First-principles data

compound  theory  remark  ΔE per atom for adding monolayer 2 from unstrained bulk metal [eV]  ΔE per atom for adding monolayer 3 from unstrained bulk metal [eV]
vanadium film strained to the in-plane lattice constant of bare MgO(100)  PBEsol  the same calculation in r2SCAN+rVV10 missed its lab check on wetting; a layer relaxed to another structure in this method  -0.52  -0.20